A substitutional chlorine impurity at the selenium site (site 2 of 10) in a sheet of Hf₃ZrTiSe₁₀ (1 in 20) was studied in DFT-PBEsol (remark: doubtful: it relaxed to a cell whose proportions differ from the given one's by over 8%), where its substitutional energy equals -0.86 eV.

Within N12, a substitutional oxygen impurity at the sulfur site (site 1 of 2) in Zr₄S₂Se₅Te (P3m1) (1 in 6) (remark: doubtful: it includes the strain energy of another functional's geometry) is found to have a substitutional energy of -2.40 eV.

Within SOGGA, a substitutional tin impurity at the aluminum site (8-fold site) in LaPt₄Al₃ (R3̄m) (1 in 21) is found to have a substitutional energy of 2.04 eV.

Within r2SCAN+SOC, Mg substituting for Li in LiBeSb (Cmc21) (1 in 8) is found to have a substitutional energy of 1.82 eV.

Ge substituting for As in Sr2YAsO6 (R-3) (1 in 4) was studied in DFT-PBEsol, where its substitutional energy equals 0.88 eV.

A substitutional cadmium impurity at the silver site in Au₃Ag₂Bi₃ (P6₃/mcm) (1 in 8) was studied in DFT-r2SCAN, where its substitutional energy equals -0.21 eV.

Zn substituting for Al in In5AlN5As (P3m1) (1 in 4) was studied in r2SCAN+rVV10 (remark: doubtful), where its substitutional energy equals 1.91 eV.

Within DFT-PBEsol, a substitutional copper impurity at the silver site in Ti₂AgAl₃ (C2/m) (1 in 6) is found to have a substitutional energy of -0.16 eV.

Within vdW-DF2, a substitutional cadmium impurity at the gallium site (4-fold site) in Ga₂Al₄N₃P₃ (Cm) (1 in 4) (remark: doubtful: it includes the strain energy of another functional's geometry) is found to have a substitutional energy of 1.58 eV.

A substitutional antimony impurity at the tellurium site (site 3 of 8) in CdHg₇Te₈ (Cm) (1 in 24) was studied in r2SCAN+D4 (remark: doubtful: it includes the strain energy of another functional's geometry), where its substitutional energy equals 0.95 eV.

Within vdW-DF-cx, a substitutional bromine impurity at the tellurium site (site 3 of 3) in GeBi₄STe₆ (P3̄m1) (1 in 18) (remark: doubtful: it includes the strain energy of another functional's geometry) is found to have a substitutional energy of -0.21 eV.

Within DFT (LDA), a substitutional lead impurity at the bismuth site in IrBiS (Pca2₁) (1 in 8) (remark: doubtful: it includes the strain energy of another functional's geometry) is found to have a substitutional energy of 0.58 eV.

Within SCAN+rVV10, a substitutional phosphorus impurity at the nitrogen site (3-fold site) in W₂N₃ (ditungsten trinitride) (P6₃/mmc) (1 in 24) (remark: doubtful: it includes the strain energy of another functional's geometry) is found to have a substitutional energy of -0.03 eV.

A substitutional potassium impurity at the calcium site (site 1 of 3) in Ca₅P₈ (C2/m) (1 in 10) was studied in DFT (LDA) (remark: doubtful: it includes the strain energy of another functional's geometry), where its substitutional energy equals 2.76 eV.

A substitutional sulfur impurity at the nitrogen site (5-fold site) in Mg₃N₂ (trimagnesium dinitride) (P6₃/mmc) (1 in 28) was studied in DFT-r2SCAN (remark: doubtful), where its substitutional energy equals 1.39 eV.

Within DFT-PBEsol, a substitutional lanthanum impurity at the yttrium site (3-fold site) in Y₂PTe (R3m) (1 in 14) is found to have a substitutional energy of 0.21 eV.

A substitutional antimony impurity at the phosphorus site (next to 1 Nb and 5 Ta) in TaNbP₂ (Pc) (1 in 16) was studied in r2SCAN+D3(BJ)-ATM (remark: doubtful: it includes the strain energy of another functional's geometry), where its substitutional energy equals 2.89 eV.

A substitutional carbon impurity at the boron site in CaPdNi₃B (P6/mmm) (1 in 6) was studied in DFT-HSE06, where its substitutional energy equals 0.87 eV.

A substitutional sulfur impurity at the chlorine site (12-fold site) in Ba₂SrCl₆ (P6̄2m) (1 in 36) was studied in DFT-r2SCAN, where its substitutional energy equals 3.34 eV.

Within r2SCAN+D3(BJ), a substitutional selenium impurity at the tellurium site (site 3 of 6) in MgHg₂Te₃ (P3m1) (1 in 18) is found to have a substitutional energy of -0.26 eV.

Ag substituting for Po in PoSe3 (Im-3m) (1 in 16) was studied in PET-MAD-S 1.6 (machine-learned potential), where its substitutional energy equals -1.65 eV.

A substitutional iron impurity at the nickel site in ZrIr₂Ni (P4/mmm) (1 in 8) was studied in DFT-PBEsol, where its substitutional energy equals 0.42 eV.

Within SevenNet-0 (machine-learned potential), a substitutional selenium impurity at the antimony site (site 1 of 3) in Al₈P₂As₃Sb₃ (Cm) (1 in 12) is found to have a substitutional energy of -1.17 eV.

A substitutional barium impurity at the lanthanum site (12-fold site) in La₅Cu₂Bi (I4/mcm) (1 in 20) was studied in r2SCAN+SOC (remark: doubtful: it includes the strain energy of another functional's geometry), where its substitutional energy equals 0.35 eV.